Simulation summary

With r²SCAN+rVV10//rev-vdW-DF2, we obtain for a layer of adsorbed NH₂ on the Si-terminated PtSi(011) slab (axes labelled so that b < a < c) (slab cell with a surface area of 1.58 nm²) (remark: not checked against measurements; the surface itself rearranges; lies above a mixture of thinner and denser layers in rev-vdW-DF2) an average formation energy per adsorbate at a coverage of 7.0 nm⁻², relative to gas-phase NH₃ and H₂ of -0.96 eV and an average formation energy per adsorbate at a coverage of 7.6 nm⁻², relative to gas-phase NH₃ and H₂ of -0.92 eV.

With hybrid DFT (HSE06), we obtain for Cl at an interstitial site in amorphous In-Ga-Zn oxide (In:Ga:Zn = 5:1:3 at. ratio) (at a site where it rests at charge -1 as a chloride ion, with Cl bonded to Zn at 2.54 Å, Zn at 2.54 Å, Zn at 2.62 Å, In at 2.93 Å, Fermi level at the conduction band minimum, against ½Cl2) (remark: a learned potential made the glass; not checked against measurements; one site in one model) a defect formation energy E^f[X^q] for q = -1 of -0.81 eV.

Calculations on polar orthorhombic Hf₀.₅Zr₀.₅O₂ (space group 29) with cation-site Ca at 3.12% and compensating O vacancies on 1.56% of the O sublattice ((111) film with ε_xx = ε_yy = -1% in the film plane, one quasirandom Zr₁₆Hf₁₅CaO₆₃ supercell, monodomain, index 1 for the long axis, index 3 for the polarization direction relative to fluorite) with DFT (r2SCAN) (remark: not checked against measurements) yield an elastic stiffness C11 of 384 GPa, an elastic stiffness C22 of 396 GPa, an elastic stiffness C33 of 392 GPa, an elastic stiffness C23 of 133 GPa, an elastic stiffness C13 of 122 GPa and an elastic stiffness C12 of 154 GPa.

With HSE06 ΔSCF on r²SCAN+rVV10 geometries, we obtain for a surface Al atom (bonded to 3 N, and to Cl of the adsorbate; 0.1 Å below the adsorbate-free surface's top heavy atom; one of 2 alike) beside intact adsorbed SiH2Cl2 on bare AlN(10-10) (coverage 1.08 per nm²) (remark: its lab check passed, but had no case like this; at best metastable, as a reacted form is lower) an Al 2p3/2 relative binding energy (substrate line set to zero) of 0.80 eV.

With PBE0-D3(BJ)//ωB97X-D3(BJ), we obtain for the gas-phase dissociative electron attachment e⁻ + SnMe(vinyl) → SnMe + C2H3⁻ (remark: not checked against measurements) a thermochemical threshold E_th(0 K) of 2.19 eV.

Calculations on a-Ti₅₄Si₃₆N₁₀ (amorphized by a melt-quench cycle) with LDA on PBEsol geometries (remark: a learned potential made the glass) yield a total DOS per atom at the Fermi energy of 0.67 states/(eV atom).

With r²SCAN+rVV10, we obtain for the reaction aniline → NHPh* + H* (by N-H scission, opening one of the surface's Si-Si bonds) on hydrogen-terminated silicon (110) surface with one H atom on each topmost Si (in-plane cell area 1.25 nm²) (remark: not checked against measurements) an energy change of reaction from isolated reactants to adsorbed products of -0.07 eV.

With rev-vdW-DF2, we obtain for the elementary step CH₃NH₂* + * → CH₂NH₂* + H* on tetragonal WSi₂(112) with Si termination (remark: not checked against measurements) a surface reaction energy ΔE, each adsorbate in its own cell of -0.04 eV.

With optB88-vdW//rev-vdW-DF2, we obtain for CCCC adsorbed on the Al/Co termination of CoAl(110) (remark: the same calculation in rev-vdW-DF2 missed its lab check) an E_form using CH₄ gas and H₂ gas as references of 6.58 eV.

Calculations on lithium diffusion via vacancies in NTi₂ in P4₂/mnm (at a Ti lattice site with a paired Ti vacancy, rich limits bounded by the pure elements or by spontaneously forming vacancies, no competing compounds included) with PBEsol on r²SCAN geometries (remark: the same calculation in r2SCAN missed its lab check; diffusion in real samples may be far faster) yield a Ti-rich activation energy for diffusion via equilibrium vacancies of 6.13 eV and a N-rich activation energy for diffusion via equilibrium vacancies of 3.92 eV.

With PBE0-D3(BJ)//ωB97X-D3(BJ), we obtain for gaseous BiPh2 (name: diphenylbismuth) (remark: not checked against measurements) a VIE of 6.70 eV, an adiabatic ionization energy of 6.64 eV, an EA_vert of 1.35 eV, an adiabatic electron affinity (AEA) of 1.45 eV and an anion vertical electron detachment energy (VEDE) of 1.44 eV.

With DFT (r2SCAN), we obtain for an O atom (bonded to 1 Ga and 3 Zn; 3.17 Å from the defect) at an O vacancy holding two H (charge +2; as one H on metal and a hydroxyl; the missing O was bonded to 1 Ga and 3 Zn; nearest metals Ga at 1.8 Å, Zn at 2.1 Å, Zn at 2.3 Å, Zn at 2.8 Å and Zn at 3.3 Å) in amorphous In-Ga-Zn-O (In:Ga:Zn = 1:3:6) (remark: not checked against measurements; a learned potential made the glass; the structure isn't a minimum in HSE06; without the cell's charged background, about 0.2 eV higher per unit of positive charge; with the core hole its sign may differ) a ΔE_B(O 1s, initial state) with respect to the pristine-film O average of 0.59 eV and an initial-state O 1s core-level shift (CLS) from the same atom's binding energy in the pristine structure of 0.46 eV.

With r²SCAN+rVV10, we obtain for the reaction BH3(g) → BH2* + H* (dissociative adsorption; BH2 goes to the Ge atom and H to the Si atom) at the two atoms of one dimer (bare Si and bare Ge) on otherwise H-terminated Si(001)-(2×1) (in-plane supercell area 2.36 nm²) a difference in zero-point energy between the transition state and the adsorbed state of -0.05 eV, a ΔZPE of the transition state relative to the separated reactants of 0.06 eV and a zero-point correction to E_ads before reaction of 0.11 eV.

Calculations on a rearranged form of bare β-Si3N4(0001), after replacing 2 N by 3 O at 2.7 places per nm² (1.50 nm² cell) with HSE06//r²SCAN+rVV10 (remark: a rebuilt layer, which a real surface needn't reach) yield a surface-modification-induced change in vacuum level relative to the electrostatic potential at the slab center of 0.24 eV.

Calculations on wurtzite GaN co-doped with Mg (25% of cation sites) and Mo (8.33% of cation sites) (unstressed, disorder represented by a single Ga₃₂Mg₁₂Mo₄N₄₈ quasirandom cell) with DFT (LDA) (remark: not checked against measurements) yield a lattice constant a of 3.224 Å and a unit-cell edge c of 5.172 Å.

With DFT (r2SCAN), we obtain for an O atom (bonded to 1 In, 1 Ga and 1 Zn; 2.46 Å from the defect) at interstitial H (charge -1; as H on metal; nearest metals In at 1.8 Å, In at 1.9 Å, Ga at 2.8 Å, In at 3.4 Å and Ga at 3.5 Å) in amorphous In-Ga-Zn-O (In:Ga:Zn = 2:1:1) (remark: not checked against measurements; a learned potential made the glass; usually not the lowest form at this charge; without the cell's charged background, about 0.2 eV higher per unit of positive charge; with the core hole its sign may differ) a ΔE_B(O 1s, initial state) with respect to the pristine-film O average of -0.46 eV and an initial-state O 1s core-level shift (CLS) from the same atom's binding energy in the pristine structure of -0.19 eV.

With hybrid DFT (HSE06), we obtain for C on O's site in monoclinic ZrO2 in P21/c (charge +2, spin 1, on the O site with 3 Zr at a mean 2.09 Å, about C1 symmetry, nucleus: O with 1 C at 1.32 Å and 2 Zr at 2.19 to 2.23 Å, 1.32 Å from the atom with the most spin) (remark: this charge is never the stable one; the ground state is unsure) a p-orbital spin population in the atom's PAW sphere of 0.182 electrons.

Calculations on scission of AlClI* into AlI* and Cl* on γ-TiAl(110) terminated by Al with RPBE//rev-vdW-DF2 (remark: this method puts whole depositions too far uphill) yield a surface reaction energy ΔE, each adsorbate in its own cell of 0.22 eV.

With r²SCAN with half a core hole, we obtain for an O atom (of a hydroxyl; neighbours Zn at 1.98 Å (which has 4 O), In at 2.19 Å (5 O), In at 2.53 Å (6 O); H at 0.970 Å; 0.97 Å from the defect) at interstitial H (charge +1; as a hydroxyl; nearest metals Zn at 2.3 Å, In at 2.6 Å, In at 2.8 Å, Ga at 2.8 Å and Zn at 3.3 Å) in amorphous In-Ga-Zn-O (In:Ga:Zn = 1:1:2) (smeared by 1 eV, energy axis anchored to the peak position measured for ZnO) (remark: such values missed their lab check; a learned potential made the glass) a X-ray absorption onset E_onset at the O K edge (0.25 Mb criterion) of 533.65 eV, an O K-edge XAS centroid (528–548 eV) of 539.85 eV, an O K-edge XAS peak position (1st of 3 peaks) of 536.3 eV, an O K-edge photoabsorption peak location (no. 2 of 3) of 538.3 eV and a photon energy at the 3rd of 3 O K-edge absorption maxima of 543.9 eV.

Calculations on the gas-phase reaction WEtF5 → WF5 + Et with a collision-limit estimate on ωB97M-V//PBE0-D3(BJ) (remark: not checked against measurements) yield a log10 of an upper bound on the high-pressure rate constant in s⁻¹ at 200 °C of 0.3, a log10 of an upper bound on the high-pressure rate constant in s⁻¹ at 300 °C of 3.8 and a log10 of an upper bound on the high-pressure rate constant in s⁻¹ at 400 °C of 6.2.

Calculations on a single Mo adatom on Mo(110) with Pd in a quarter of its top layer with transition-state theory on RPBE with r²SCAN+rVV10's prefactor (remark: not checked against measurements; the added element's arrangement is assumed; the prefactor is assumed, and may be tenfold off) yield an exchange rate per path with a surface atom at 25 °C of 0.0016 s⁻¹, an exchange rate per path with a surface atom at 100 °C of 1.9 s⁻¹, an exchange rate per path with a surface atom at 250 °C of 6200 s⁻¹ and an exchange rate per path with a surface atom at 400 °C of 550000 s⁻¹.

With r²SCAN+rVV10 on rescaled PBEsol geometries, we obtain for AlNi(301) surface in Pm3̄m (unreconstructed stepped surface with Al-terminated (100) terraces, edge termination favoured by PBEsol at midpoint chemical potentials, minimum coordination number 8 (on Al), Al-deficient by 0.5 atoms per period vs. bulk and terraces) (remark: not checked against measurements) a surface energy (chemical potentials midway between the pure elements' limits) of 2.29 J m-2.

Calculations on gaseous MoF4Cl2⁺ (doublet, cation of: dichlorotetrafluoromolybdenum) with ωB97X-D3(BJ) yield a Hirshfeld charge of the molybdenum atom of 1.09 e, a Hirshfeld charge on each F atom of -0.13 e, a lowest net atomic charge on Cl from Hirshfeld population analysis of 0.16 e, a highest Hirshfeld charge on any Cl atom of 0.25 e, a Hirshfeld spin population on the Mo atom of 0.01 and a Hirshfeld spin population on each F atom of 0.01.

With HSE06 ΔSCF on r²SCAN+rVV10 geometries, we obtain for a C atom (in C4H12NOSi; bonded to 3 H and N; one of 2 alike) of the adsorbed product of the step O-SiMe2(NMe2)* + N2O → O-SiMe(NMe2)(OMe)* + N2 (earlier: SiMe2(NMe2)2 binds at O-H and loses NMe2 as HNMe2) on α-cristobalite SiO2(101) with 4.9 single silanols per nm² (coverage 0.61 per nm²) (remark: not checked against measurements; the product may have lower forms) a C 1s core-level shift with respect to C bound to 3 H and N in gaseous bis(dimethylamino)dimethylsilane of 0.37 eV.